compound, space group, method, result
Ga₇PdLa₂, P4mm, r²SCAN, crystallographic density D_x 7.19 g/cm3; formation energy with respect to competing phases -3 meV per atom; cohesive energy 3.89 eV atom⁻¹; electronic DOS g(E_F) 0.27 per eV per atom
GaRh₁₅Mn₁₆Si₁₆, Cm, PBEsol, crystallographic density D_x 7.74 g/cm3; formation energy with respect to competing phases 108 meV per atom; electronic DOS g(E_F) 0.58 per eV per atom